Calculated properties

Crystal & Space group & Theory & Calculated direct band gap [eV] & Calculated electronic band gap E_g with SOC included [eV] \\
\hline
AcFeTeO₆ & P-31c, trigonal & r²SCAN+U & 2.78 & 2.69 \\